Computed values

formula & symmetry & case & functional & remark & result \\
\hline
ordered In0.75Al0.25As & P-43m, #215 & Ti substituting for In, ordered alloy & G₀W₀@r2SCAN + r2SCAN+rVV10 relaxation energies & spin-orbit coupling matters here, and is left out; less sure for a partly filled d or f shell; not converged with the cell's size; not checked against measurements & (+1/0) defect level above the top of the valence band 0.92 eV \\
second transition state for Sc–N bond cleavage by aqueous F⁻ in the ScN cluster model Sc(OH)2(H2O)-NHSc(OH)2(H2O) & - & 3 further explicit waters, etchant at 1 mol/L, a path on which the metal first binds the new group; at this point: Sc-N breaks and H transfer & B3LYP-D4/C-PCM & - & scandium–nitrogen separation along the bond to the leaving group 2.865 angstrom; imaginary frequency (absolute value) 148 cm⁻¹ \\
gas-phase electron-impact dissociative ionization e + GaCl2(NSi2H6) → GaCl2⁺ + NSi2H6 + 2e & - & - & r2SCAN-D4//ωB97X-D3(BJ) & not checked against measurements & thermodynamic energy threshold E_thr at 0 K 11.91 eV \\
CHOH_ad → HCO_ad + H_ad on TiSi2(021) (C49 phase, Si termination, axes b > c > a) & - & - & RPBE//rev-vdW-DF2 & not checked against measurements & reaction energy with each species adsorbed separately -0.71 eV \\